DFT results

At the r2SCAN ΔSCF level, an In atom (neighbours O at 2.10, 2.17, 2.18, 2.20, 2.33 and 2.49 Å; nearest metal Zn at 3.01 Å; 2.93 Å from the defect) at interstitial H (charge +1; as a hydroxyl; nearest metals Zn at 2.5 Å, In at 2.8 Å, In at 2.9 Å, In at 3.0 Å and In at 3.0 Å) in amorphous oxide with a metal composition of In:Ga:Zn = 10:1:1 (remark: not checked against measurements; a learned potential made the glass; the structure isn't a minimum in HSE06; includes a lasting rearrangement of the glass; without the cell's charged background, about 0.2 eV higher per unit of positive charge) shows a core-electron binding energy shift ΔCEBE of In 3d from the In mean in the defect-free film of 0.47 eV.